Task: estimate the HSE06 on r2SCAN geometries result for an O atom (neighbours Ga at 1.84 Å (which has 4 O), Zn at 2.01 Å (4 O), Zn at 2.08 Å (4 O), Zn at 2.10 Å (4 O); 2.9 Å from the defect) at interstitial H (charge -1; as H on metal; nearest metals Zn at 1.6 Å, In at 1.9 Å, Zn at 2.9 Å, In at 3.1 Å and Ga at 3.2 Å) in amorphous InGaZnO4 generated with a cooling rate of 270 K/ps (remark: such values missed their lab check; a learned potential made the glass; usually not the lowest form at this charge; the sign means little, as η is near 1).
Answer: ¹⁷O quadrupolar coupling constant C_Q 2.66 MHz and electric-field-gradient (EFG) asymmetry η 0.93

Task: estimate the HSE06 on r2SCAN geometries result for an O atom (bonded to 2 In, 1 Ga and 1 Zn; 2.44 Å from the defect) at an O vacancy (charge 0; the missing O was bonded to 2 Ga and 1 Zn; nearest metals Ga at 1.4 Å, Ga at 1.7 Å, Zn at 2.0 Å, Zn at 3.0 Å and In at 3.2 Å) in amorphous multicomponent oxide with In, Ga and Zn cations in a mole ratio of 2:1:2 (remark: such values missed their lab check; a learned potential made the glass).
Answer: ¹⁷O quadrupolar coupling constant C_Q -3.99 MHz

Q: What does HSE06 on r2SCAN geometries give for an O atom (bonded to 2 Ga and 1 Zn at 1.85 to 2.01 Å) in amorphous multicomponent oxide with In, Ga and Zn cations in a mole ratio of 1:3:2 (pristine, quenched model 2) (remark: such values missed their lab check; a learned potential made the glass)?
A: The ¹⁷O quadrupolar coupling constant C_Q is 4.46 MHz.

Q: What does r2SCAN give for an O atom (bonded to 1 In and 2 Ga; 2.78 Å from the defect) at interstitial H (charge -1; as a hydroxyl; nearest metals Ga at 2.3 Å, In at 2.5 Å, In at 2.8 Å, In at 3.1 Å and In at 3.4 Å) in amorphous oxide of In and Ga in the atomic ratio 1:1 (remark: such values missed their lab check; a learned potential made the glass; metals trap two of the electrons, and in HSE06 such forms are almost never as stable as charge +1; includes a lasting rearrangement of the glass)?
A: The ¹⁷O quadrupolar coupling constant C_Q is 4.77 MHz and the electric-field-gradient (EFG) asymmetry η is 0.25.

Task: estimate the r2SCAN with semicore states result for an O atom (bonded to 1 In and 2 Ga at 1.86 to 2.07 Å) in amorphous multicomponent oxide with In, Ga and Zn cations in a mole ratio of 2:2:1 (pristine, quenched model 4) (remark: such values missed their lab check; a learned potential made the glass).
Answer: ¹⁷O quadrupolar coupling constant C_Q 3.75 MHz

Q: What does LAK on r2SCAN geometries give for an O atom (bonded to 3 Ga; 2.84 Å from the defect) at interstitial H (charge -1; as a hydroxyl; nearest metals Ga at 2.2 Å, Ga at 2.7 Å, Ga at 3.0 Å, Ga at 3.2 Å and Ga at 3.3 Å) in amorphous Ga2O3 (remark: such values missed their lab check; a learned potential made the glass; metals trap two of the electrons, and in HSE06 such forms are almost never as stable as charge +1; includes a lasting rearrangement of the glass)?
A: The ¹⁷O quadrupolar coupling constant C_Q is 5.66 MHz.

Q: What does r2SCAN give for an O atom (bonded to 3 Ga; 2.91 Å from the defect) at an O vacancy (charge +2; the missing O was bonded to 1 In and 2 Ga; nearest metals Ga at 2.0 Å, In at 2.4 Å, Ga at 2.5 Å, Ga at 3.4 Å and Ga at 3.7 Å) in amorphous oxide of In and Ga in the atomic ratio 1:5 (remark: such values missed their lab check; a learned potential made the glass; the structure isn't a minimum in HSE06; includes a lasting rearrangement of the glass)?
A: The ¹⁷O quadrupolar coupling constant C_Q is 6.01 MHz and the electric-field-gradient (EFG) asymmetry η is 0.38.

Q: What does LAK on r2SCAN geometries give for an O atom (bonded to 1 In and 2 Ga; 3.01 Å from the defect) at an O vacancy holding one H (charge +1; as H on metal; the missing O was bonded to 2 In and 1 Ga; nearest metals Ga at 1.8 Å, In at 2.6 Å, In at 2.6 Å, Ga at 2.9 Å and In at 3.6 Å) in amorphous oxide of In and Ga in the atomic ratio 3:1 (remark: such values missed their lab check; a learned potential made the glass)?
A: The ¹⁷O quadrupolar coupling constant C_Q is 4.77 MHz.

Task: estimate the r2SCAN result for an O atom (bonded to 2 In and 1 Ga at 1.83 to 2.19 Å) in amorphous multicomponent oxide with In, Ga and Zn cations in a mole ratio of 3:1:1 (pristine, quenched model 4) (remark: such values missed their lab check; a learned potential made the glass).
Answer: ¹⁷O quadrupolar coupling constant C_Q 5.52 MHz and electric-field-gradient (EFG) asymmetry η 0.69